Simulation summary

Within HSE06, a Si vacancy near the interface of SiO₂ on the (0001) and (000-1) faces of 4H-SiC (6.4 Å into the 4H-SiC from interface 2, the C face, (000-1), of 4H-SiC against SiO2, at a site bonded to 4 C) (remark: one site in one model; this method missed its lab check) is found to have an isotropic C-13 hyperfine coupling of the atom with the most spin (charge state -2) of 62.7 MHz.